Simulation summary

ScCo<sub>6</sub>Zn<sub>6</sub> (No. 71) by r2SCAN => resistivity times mean free path along worst axis 21.8 ×10⁻¹⁶ Ω m², spin polarisation of current 76 %
Y<sub>6</sub>AuZn<sub>2</sub> (No. 71) by r2SCAN => resistivity times mean free path along worst axis 41.3 ×10⁻¹⁶ Ω m²